First-principles data

1. fluorinated monoclinic ZrO2(-111), with 18.0 F per nm², band of the Zr-F stretch of F bonded to two Zr (mixed with the antisymmetric Zr-F stretch of F bonded to three Zr; the lower in wavenumber of 2 such; 3 modes per cell), 1.3 nm² cell: DFT-PBEsol (remark: not checked against measurements; less sure, as it couples to atoms that were held) infrared intensity I⊥ (per cell, field perpendicular to the surface plane) 5.4 km/mol
2. the gas-phase oxidative addition NbCp(CO)3 + CH4 → NbH(CH3)Cp(CO)3: ωB97X-D3(BJ) net charge on the Nb atom in reactant 1 by Hirshfeld partitioning 0.40 e, internuclear distance of the reacting C–H bond in the second reactant 1.10 Å, Mayer bond order (MBO) of the reactive C–H bond in the second reactant 1.00, Hirshfeld charge on C in the second reactant -0.17 e
3. a Si dangling bond (backed by three N) with added H near the interface of Si3N4 on GaN(1-100), 4.5 Å into the amorphous Si3N4 from interface 1: HISS (remark: one site in one model; a lower structure may be missing; the same calculation in HSE06 missed its lab check) +1/0 CTL relative to the GaN VBM 1.16 eV
4. hydroxyl-covered α-Al2O3(0001) surface bearing 15.3 bridging OH groups nm⁻², reaction O-H* + SiH2Cl2 → O-SiH2Cl* + HCl (first ligand exchange), 1.37 nm² cell: r2SCAN+rVV10 (remark: this method missed its lab check on barriers; the path ends above the lowest product, and the step's own rise may be far lower) ΔE‡_overall, largest rise from any state to a subsequent one, desorption step included 0.67 eV
5. a-GaZnO (Ga:Zn = 1:5), O atom (neighbours Zn at 1.92 Å (which has 3 O), Zn at 1.92 Å (5 O), Zn at 1.95 Å (4 O), Zn at 1.96 Å (3 O); 2.53 Å from the defect) at an O vacancy holding one H (charge -1; as H on metal; the missing O was bonded to 4 Zn; nearest metals Zn at 1.6 Å, Zn at 1.7 Å, Zn at 1.7 Å, Zn at 2.2 Å and Zn at 3.5 Å): HSE06 ΔSCF on r2SCAN geometries (remark: not checked against measurements; a learned potential made the glass; metals trap two of the electrons, and in HSE06 such forms are almost never as stable as charge +1; without the cell's charged background, about 0.2 eV higher per unit of positive charge) XPS chemical shift ΔEb of the O 1s level relative to its mean in the defect-free film -0.44 eV
6. *HCHO → *HCO + *H on C6H6*-precovered Mo(110), 1.7 C6H6* nm⁻², 1.75 nm² cell: harmonic transition-state theory on r2SCAN+rVV10//rev-vdW-DF2 (remark: the same calculation in rev-vdW-DF2 missed its lab check on clean surfaces' barriers) log10 of the rate constant of the forward reaction in s⁻¹ at 200 °C 9.9, log10 of the rate constant of the forward reaction in s⁻¹ at 300 °C 10.5, log10 of the rate constant of the forward reaction in s⁻¹ at 400 °C 10.9, log10(k_rev/s⁻¹) at 300 °C, per site at unit coverages 4.9
7. hafnium metal (space group P6_3/mmc), Mn_i diffusion: optB86b-vdW on r2SCAN geometries (remark: not checked against measurements; activation energies built on it missed their lab check) migration energy along [001] 0.16 eV, Em (3D) 0.37 eV
8. hafnium zirconate (space group Pc), complex formed by an O-site vacancy and W replacing Hf, polar orthorhombic phase, Hf and Zr in alternate (001) planes, charge +1, spin 1/2, on the O site with 2 Hf and 2 Zr at a mean 2.19 Å, about C1 symmetry, nucleus: Hf with 7 O at 2.04 to 2.24 Å, 3.5 Å from the atom with the most spin: r2SCAN on HSE06 geometries (remark: hardly checked against measurements for such a metal; the isotropic part lacks core polarization) isotropic component of the ¹⁷⁷Hf hyperfine tensor 16.5 MHz, ¹⁷⁷Hf anisotropic hyperfine parameter b (A∥ = a + 2b) 0.73 MHz
9. antipolar orthorhombic (Pbca) ZrO2 doped with 12.5 cat.% Al, charge-compensated by oxygen vacancies on 3.12% of the O sites, clamped to the polar phase's (111) plane at 0% biaxial strain, in its own lowest orientation, one quasi-random Zr28Al4O62 cell: DFT (LDA) (remark: not checked against measurements) minimum pseudocubic lattice parameter 4.961 Å, bpc (apc ≤ bpc ≤ cpc) 5.016 Å, longest pseudocubic lattice parameter 5.135 Å
10. fluorine-doped 2H-WSe2 (P63/mmc) at a doping concentration of 2.0×10²¹ cm⁻³ (6.25% of Se sites), bulk layered crystal, periodic array of neutral dopants, at the undoped r2SCAN+rVV10 lattice, site symmetry m, no spin-orbit coupling: LAK on r2SCAN+rVV10 geometries (remark: not checked against measurements; another form is close in energy, and other methods may prefer it) doping-induced valence band edge shift (aligned at the host cores) -0.038 eV, Bloch spectral weight of the VB edge 95 %, F-projected weight of the valence-band edge 0.6 %, exchange splitting of the valence band maximum (minority minus majority spin) 0.053 eV, CBM energy of the doped crystal relative to the pristine CBM, after alignment at the host cores 0.014 eV, unfolded weight at the conduction band edge Ec 64 %
11. encounter complex of ZrCl4 and CH3CH(CH3)OH in the gas-phase protolysis yielding Zr(CH3CH(CH3)O)Cl3 and HCl, singlet: ωB97M-V//ωB97X-D3(BJ) (remark: not checked against measurements) 298 K enthalpy referenced to the isolated reactants -89.1 kJ/mol
12. initially bare Cu(111), then modified (added I: 1.5 per nm²), recoil ejection of I from the surface, kick along the outward normal to the I atom, which has 3 I-Cu bonds to the surface and is outermost, 0.66 nm² cell at 0 K: DFT-r2SCAN (remark: this method missed its lab check on differences between elements' cohesive energies) rigid dissociation energy for loss of neutral I (no atoms relaxed) 2.89 eV
13. cobalt metal (space group P6_3/mmc), (6-1-50) surface plane, unreconstructed, terrace ending in a close pair of planes, vicinal to (10-10), lowest-energy edge termination in PBEsol, whose least coordinated atom is Co with 7 neighbours: RPBE on rescaled PBEsol geometries (remark: not checked against measurements) work function 4.39 eV [measured: Co (phase not stated): work function = 5 eV (clean surface in vacuum)]
14. ScAl (space group Pm-3m), Cl at a vacancy of Al near Al on Sc's site: r2SCAN + defect scattering theory (remark: not checked against measurements; may not be converged with the cell's size; may depend on the cell's size) Δρ0/c in the dilute limit 49.9 μΩ cm per at.%
15. hexagonal lanthanum sesquioxide (space group P-3m1), complex formed by Sr replacing La and Hf replacing La, in its lowest form at each charge: DD-r2SCAN (remark: unreliable, as a carrier is only weakly bound; depends on the cell's size; not checked against measurements) lowest principal value of the defect elastic dipole, q = -2, Fermi energy at the valence-band maximum (expansion positive) 2.6 eV, intermediate principal value of the force dipole tensor (elastic dipole, positive for dilation of the crystal) in the -2 charge state, EF at the valence band top 3.5 eV, P1 in the -2 charge state for EF = Ev (elastic dipole principal values ordered P1 ≥ P2 ≥ P3, positive for dilatation of the crystal) 4.6 eV
16. amorphous In-Ga-Zn oxide (In:Ga:Zn = 4:1:1), In atom (bonded to 5 O; 3.58 Å from the defect) at interstitial H (charge -1; as a hydroxyl; nearest metals Ga at 2.5 Å, Ga at 2.5 Å, In at 2.6 Å, In at 2.7 Å and In at 2.8 Å): LAK on r2SCAN geometries (remark: such values missed their lab check, which had only other elements; a learned potential made the glass; the structure isn't a minimum in HSE06; metals trap two of the electrons, and in HSE06 such forms are almost never as stable as charge +1; the sign means little, as η is near 1) ¹¹⁵In nuclear quadrupole coupling constant (C_Q) -272 MHz
17. the gas-phase protolysis InCl3 + CH3C(O)OH → In(CH3C(O)O)Cl2 + HCl: CCSD(T)//ωB97X-D3(BJ) enthalpy change of the reaction at 298 K -18.9 kJ/mol
18. elemental cadmium (space group P6_3/mmc), mode I cleavage on (10-10), cut between atomic planes 1.71 Å apart, reconstructed in a cell of 2.96 × 11.61 Å: r2SCAN+rVV10 on r2SCAN geometries (remark: not checked against measurements; may depend on the slab's thickness) relaxed cleavage energy (sum over both faces, most stable structure found in r2SCAN) 1.55 J m-2
19. perovskite GdScO3, (111) film at -2% biaxial strain, space group P21/c, pseudocubic axes a ≤ b ≤ c: DFT (LDA) (remark: the same calculation in r2SCAN+rVV10 missed its lab check; r2SCAN+rVV10 missed a lab check of how strain shifts anatase's soft mode) soft-mode frequency along the a axis 136 cm-1, frequency of the soft mode polarized along b 177 cm-1, soft phonon frequency for polarization along c 177 cm-1, fractional soft-mode contribution to ε_ion along a 0.60, fractional soft-mode contribution to ε_ion along b 0.25, ratio of the soft-mode dielectric strength to the ionic permittivity along c 0.25
20. gas-phase reaction RuH2(PF3)4 → Ru(PF3)4 + H2: a collision-limit estimate on r2SCAN-D4//PBE0-D3(BJ) with Lindemann falloff (remark: not checked against measurements) log10 of an upper bound on the rate constant in s⁻¹ at 300 °C, in 100 Pa of N2 2.9
21. (0001) face of wurtzite-structure ZnO after hydroxylation, carrying 5.6 OH bridges per nm², surface O atom (bonded to H and 2 Zn; donating an H bond to O; 0.2 Å above the adsorbate-free surface's top heavy atom; one of 2 alike) beside intact adsorbed N2H4, coverage 0.92 per nm²: r2SCAN ΔSCF on r2SCAN+rVV10 geometries (remark: the slab has an unscreened polarization field; a bond of the surface opens) O 1s XPS shift due to final-state effects, measured from the substrate's own peak 0.92 eV
22. Nb2O5 (amorphous), reaction Nb-O + H2 → Nb-H + H-O of one molecule with one Nb-O bond, at one 1.88 Å bond picked for a low transition state and for a low product, with the attacked Nb bonded to 5 O, and the leaving O to 2 Nb at an angle of 99° to the bond: r2SCAN+rVV10 (remark: not checked against measurements; a learned potential made the glass; the search is unsure in glasses with a metal) energy of the molecular precursor state relative to the gas-phase molecule plus the empty glass 0.48 eV
23. an extra Au atom in amorphous MoN, relaxed from the largest voids, mean over sites: RPBE on r2SCAN geometries (remark: the same calculation in r2SCAN missed its lab check; a learned potential made the glass; other atoms move most in some hops; single hops understate the barrier to diffusion) energy barrier of the most facile single hop 1.76 eV, E_sol(TS) of the lowest-barrier hop, ref. bulk Au 3.69 eV
24. low-cristobalite SiO2(101) (single-silanol coverage: 4.9 nm⁻²), band of the Hf-Cl stretch of Cl bonded to Hf (one mode per cell) at the reacting site after the step O-HfCl3* + H2O → O-HfCl2(OH)* + HCl (earlier: HfCl4 binds at O-H and loses Cl as HCl), 1.6 nm² cell: DFT-PBEsol (remark: not checked against measurements; the product may have lower forms; less sure, as it couples to atoms that were held) infrared intensity I⊥ (per cell, field perpendicular to the surface plane) 31 km/mol